Si₀.₅Ge₀.₅(100)-(2×1), with one F on each dimer atom, etch step (*Si)2(*SiF)GeF + HF(g) → (*Si)2GeF2 + *SiHF (HF breaking the Ge-Si dimer bond), site with one Ge atom initially bonded to one F (1.74 Å) and three Si (2.40, 2.41, 2.46 Å), 1.22 nm² surface cell; HSE06-D3(BJ)//r2SCAN+rVV10 (remark: r2SCAN+rVV10 missed its lab check on barriers; one random arrangement of the alloy); activation energy from the adsorbed state: 1.72 eV
α-Al₂O₃ (11̄02) surface without adsorbates, etch step *Al + *OH + HCl(g) → *Al-Cl + H2O(g) (HCl turning OH into H2O; once the site has reacted with 1 HCl), cell area 1.22 nm²; r2SCAN+rVV10 (remark: not checked against measurements; a higher saddle may lie on the way; the saddle covers only a later part of the step); activation energy from the adsorbed state: 0.71 eV; TS energy relative to isolated reactants: 0.09 eV
hydrogenated amorphous Si network (H₁₂Si₁₀₈) in which 10% of the atoms are H, reaction Si-H + CH3OH → Si-OCH3 + H2 of one molecule with one Si-H bond, for a typical Si–H bond of 1.5 Å, d(Si–H) = 1.50 Å and d(Si–Si) = 2.38, 2.39, 2.41 Å at the attacked Si, departing H coordinated to 1 Si; r2SCAN on r2SCAN+rVV10 geometries (remark: barely checked against measurements; a learned potential made the glass; probably about 0.2 eV too low, to judge by coupled cluster on molecules); reaction barrier measured from the molecule's most stable state beside the bond: 2.50 eV
a-Si₂N₂O with coverages of 1.7 nm⁻² for NH₂, 3.4 nm⁻² for OH and 3.4 nm⁻² for NH, etch step (*O)Si(OH)3 + H2O(g) + H2O(g) → *OH + H2O(g) + Si(OH)4(g) (H2O breaking the last Si-O back bond, with a second H2O as the proton's relay; once the site has reacted with 2 H2O), at the Si atom initially coordinated to four O atoms at 1.62, 1.62, 1.63 and 1.63 Å, breaking the 1.62 Å bond, 1.18 nm² supercell; RPBE//r2SCAN+rVV10 (remark: r2SCAN+rVV10 missed its lab check on barriers; a higher saddle may lie on the way; its edge-sharing tetrahedra may be unusually reactive; one patch of a glass that a learned potential made; one site of one small amorphous model; the surface is metastable, as it has a lower form); activation energy from the adsorbed state: 1.31 eV; TS energy relative to isolated reactants: 0.87 eV; reverse activation barrier with respect to the adsorbed final state: 1.16 eV; overall energy barrier (largest increase from any state to a subsequent one, including desorption): 1.31 eV
fluorinated wurtzite ZnO(10-10), with 11.9 F per nm², etch step *ZnF + HF(g) → *ZnF-F + H (on 1 O), where F is shared with Zn and Zn (HF splitting its H-F bond), at a site with one Zn that starts bonded to O at 1.88, O at 1.93, O at 1.99 and F at 2.05 Å, 1.34 nm² cell; rev-vdW-DF2//r2SCAN+rVV10 (remark: not checked against measurements; a higher saddle may lie on the way; the saddle covers only a later part of the step; the surface is metastable, as it has a lower form); kinetic barrier from the starting point of the reaction pathway: 0.11 eV; TS energy relative to isolated reactants: -0.64 eV; ΔE‡_overall (maximum of Ej − Ei with state j after state i): 0.11 eV
β-Si₃N₄(0001) (F: 6.0 nm⁻², NH: 6.0 nm⁻²), etch step (*N)2SiF2 + COF2(g) → (*N)SiF3 + *N(COF) (COF2 breaking the Si-N back bond; once the site has reacted with 1 HF; the site also has a dative bond to *NH2), cell area 1.50 nm²; rev-vdW-DF2//r2SCAN+rVV10 (remark: r2SCAN+rVV10 missed its lab check on barriers); activation energy from the adsorbed state: 1.31 eV; TS energy relative to isolated reactants: 1.09 eV; energy barrier for the reverse reaction: 0.75 eV; ΔE‡_overall (maximum of Ej − Ei with state j after state i): 1.31 eV
hydroxyl-covered β-Ga₂O₃(010) surface bearing 5.8 terminal and 5.8 bridging OH groups nm⁻², reaction O-SnMe3* + H2O → O-SnMe2(OH)* + CH4 (co-reactant's ligand exchange; following O-H* + SnMe4 → O-SnMe3* + CH4; the grafted Sn is bonded to one O of the surface), 1.37 nm² supercell; RPBE//r2SCAN+rVV10 (remark: r2SCAN+rVV10 missed its lab check on barriers); activation energy from the adsorbed state: 1.34 eV; ETS relative to separated reactants: 1.19 eV; Eb,rev referenced to the adsorbed products: 1.79 eV
α-cristobalite SiO2(101) with 4.9 single silanols per nm², reaction O-H* + Si(OMe)4 + MeNH2 → O-Si(OMe)3* + MeOH + MeNH2 (first ligand exchange), 1.63 nm² cell; r2SCAN+rVV10 (remark: this method missed its lab check on barriers); activation energy from the adsorbed state: 0.38 eV; TS energy relative to isolated reactants: -1.52 eV; reverse activation barrier Ea,r with respect to the adsorbed products: 0.76 eV; overall energy barrier including desorption (largest rise from any state to a subsequent one): 1.54 eV
Ge(111) surface with each topmost Ge atom bonded to one H atom, etch step (*Ge)GeH2F + H2O(g) → *GeH + GeH2F(OH)(g) (H2O breaking the last Ge-Ge back bond), cell area 1.25 nm²; r2SCAN+rVV10 (remark: this method missed its lab check on barriers); activation energy from the adsorbed state: 1.59 eV; TS energy relative to isolated reactants: 1.24 eV; reverse activation barrier with respect to the adsorbed final state: 1.13 eV; overall energy barrier (largest increase from any state to a subsequent one, including desorption): 1.59 eV
otherwise adsorbate-free InAs(110) surface, reaction CH3* + H* → CH4(g) (recombinative desorption) at two top atoms that face each other across a trough (In-CH3 and As-H), 1.57 nm² supercell; RPBE//r2SCAN+rVV10 (remark: r2SCAN+rVV10 missed its lab check on barriers); ΔE‡: 1.01 eV; Eb,rev referenced to the adsorbed products: 2.09 eV
bare Ni(100) surface, etch step CH3F(g) → CH3 (on 2 Ni) + F (on 2 Ni) (CH3F breaking its C-F bond), 0.96 nm² supercell; rev-vdW-DF2//r2SCAN+rVV10 (remark: not checked against measurements; a lower path may exist); activation energy from the adsorbed state: 1.03 eV; transition state energy with respect to the separated reactants: 0.83 eV; energy barrier for the back reaction: 2.08 eV; maximum energy climb along the reaction path, from any state to a later one: 1.03 eV
otherwise bare AlN(101̄0) surface, reaction OH* + H* → O* + H2(g) (elimination from an adsorbed fragment; the group's H leaves with the other site's H, and its O atom bonds to that site) at two bonded surface atoms (Al-OH and N-H), cell area 1.23 nm²; rev-vdW-DF2//r2SCAN+rVV10 (remark: not checked against measurements; its electronic state is in doubt); reaction barrier: 4.48 eV; backward barrier, taken as the largest minimum-to-saddle rise: 0.44 eV
OH-functionalized amorphous InGaZnO₄ (6.9 groups/nm²), reaction O-H* + InCl3 → O-InCl2* + HCl (first ligand exchange), cell area 1.16 nm²; rev-vdW-DF2//r2SCAN+rVV10 (remark: r2SCAN+rVV10 missed its lab check on barriers; a lower path may exist; a more strongly bound state lies off this path; one patch of a glass that a learned potential made; the gas binds more strongly elsewhere, from where a barrier would be higher); activation energy from the adsorbed state: 1.25 eV; overall energy barrier including desorption (largest rise from any state to a subsequent one): 1.52 eV
4H-SiC(0001), with one H on each top Si atom, etch step (*C)3Si• + SF6(g) → (*C)3SiF + SF5(g) (the dangling bond taking F from SF6), 0.98 nm² cell; HSE06-D3(BJ)//r2SCAN+rVV10 (remark: this method missed its lab check on barriers; on the hexagonally stacked one of this polytype's two terraces; semilocal DFT tends to lower or remove radicals' barriers); activation energy from the adsorbed state: 0.34 eV; TS energy relative to isolated reactants: 0.18 eV; reverse activation barrier with respect to the adsorbed final state: 2.68 eV; overall energy barrier (largest increase from any state to a subsequent one, including desorption): 0.34 eV
hydroxylated (0001) surface of hexagonal La₂O₃ with 10.0 OH groups per nm², reaction OH* + phenol → OPh* + H2O (surface group's replacement), 1.20 nm² supercell; ωB97M-V//r2SCAN+rVV10 (remark: not checked against measurements; a barrierless path may exist; a higher saddle may lie on the way; the product isn't quite the equation's; the saddle covers only a later part of the step); activation barrier, largest rise from a minimum to a saddle: 0.06 eV; ETS relative to separated reactants: -1.01 eV; overall energy barrier including desorption (largest rise from any state to a later one): 0.57 eV
diamond(100)-(2×1), with one F on each dimer atom, etch step (*C)2(*CF)CF + HF(g) → (*C)2CF2 + *CHF (HF breaking the C-C dimer bond), cell area 1.01 nm²; r2SCAN+rVV10 (remark: this method missed its lab check on barriers); activation energy from the adsorbed state: 6.02 eV; TS energy relative to isolated reactants: 5.89 eV; energy barrier for the reverse reaction: 0.49 eV; ΔE‡_overall (maximum of Ej − Ei with state j after state i): 6.02 eV
6-coordinate surface site on α-AlF₃(011̄2), ligand transfer F* + AlH(CH3)2 → H* + AlF(CH3)2, which hands H to a top Al atom (originally bonded to 6 F), 1.92 nm² supercell; r2SCAN+rVV10 (remark: this method missed its lab check on barriers; a higher saddle may lie on the way; a lower path may exist); activation energy referenced to the starting configuration of the path: 1.07 eV; transition state energy with respect to the separated reactants: -0.76 eV; reverse barrier height referenced to the adsorbed products: 2.11 eV; overall barrier including desorption (largest rise from any state to a later one): 2.89 eV
otherwise clean Ge(111)2×2 with adatoms, reaction CH3* + H* → CH4(g) (recombinative desorption) at an adatom and the nearest rest atom (Ge-CH3 and Sn-H), 1.66 nm² supercell; RPBE//r2SCAN+rVV10 (remark: r2SCAN+rVV10 missed its lab check on barriers); ΔE‡: 2.04 eV; Eb,rev referenced to the adsorbed products: 2.68 eV
amorphous phase of Al₃O₃N, reaction Al-N + H2 → Al-H + H-N of one molecule with one Al-N bond, at the bond with the lowest-energy activated complex found; r2SCAN on r2SCAN+rVV10 geometries (remark: barely checked against measurements; a learned potential made the glass; probably about 0.2 eV too low, to judge by coupled cluster on molecules; the search is unsure in glasses with a metal); reaction barrier measured from the molecule's most stable state beside the bond: 0.56 eV
Si(100)-(2×1), with one Cl on each dimer atom, etch step (*Si)2(*SiCl)SiCl + Cl(g) → (*Si)(*SiCl)SiCl2 + *Si• (Cl• breaking the Si-Si back bond), 1.18 nm² cell; r2SCAN+rVV10 (remark: this method missed its lab check on barriers; no saddle was found; semilocal DFT tends to lower or remove radicals' barriers; the barrier from the intact adsorbed state is unknown); activation energy referenced to the starting configuration of the path: 0.00 eV
(2×2) reconstruction of clean GaAs(111)A, reaction PH2C(CH3)3(g) → PHC(CH3)3* + H* (dissociative adsorption; PHC(CH3)3 goes to the Ga atom and H to the As atom) at two bonded surface atoms (bare Ga and bare As), 1.66 nm² supercell; RPBE//r2SCAN+rVV10 (remark: r2SCAN+rVV10 missed its lab check on barriers); activation energy from the adsorbed state: 1.40 eV; ETS relative to separated reactants: 1.32 eV; activation energy for the back reaction: 0.87 eV
fluorinated C-type Y₂O₃(111), 9.3 F per nm², etch step *YF2 + HCl(g) → *YF2-Cl + H (on 1 O) (HCl splitting its H-Cl bond), r(Y–O) 2.20, 2.22, 2.28 and 2.33 Å, r(Y–F) 2.29 and 2.38 Å in the initial state, 1.94 nm² cell; r2SCAN+rVV10 (remark: not checked against measurements; no saddle was found; the barrier from the intact adsorbed state is unknown; the surface has many forms, and lower ones may exist); kinetic barrier from the starting point of the reaction pathway: 0.00 eV
otherwise adsorbate-free GaAs(110) surface, reaction H* + H* → H2(g) (recombinative desorption) at two bonded surface atoms (Ga-H and N-H), 1.35 nm² supercell; HSE06-D3(BJ)//r2SCAN+rVV10 (remark: r2SCAN+rVV10 missed its lab check on barriers); ΔE‡: 2.03 eV; Eb,rev referenced to the adsorbed products: 0.88 eV
hydroxylated HfO₂(1̄11) of the monoclinic phase, with 2.3 terminal and 2.3 bridging OH groups per nm², reaction O-H* + NbF5 → O-NbF4* + HF (first ligand exchange), cell area 1.31 nm²; r2SCAN+rVV10 (remark: this method missed its lab check on barriers; other bonds change too); activation energy from the adsorbed state: 1.11 eV; overall energy barrier including desorption (largest rise from any state to a subsequent one): 1.40 eV